DFT results

DD-r2SCAN + one-dimensional multiphonon theory with HSE06 coupling run on diamond cubic Si (Fd-3m), nitrogen-oxygen pair (N(i)–O(i)), spin magnetic moments of 1 and 0 μB in charge states 0 and -1, respectively (remark: one charge is never the lowest (negative U); such values missed their lab check badly, and real capture can be far faster) finished: direct multiphonon capture cross-section at 300 K (electron capture at charge 0) = 3.1e-14 cm²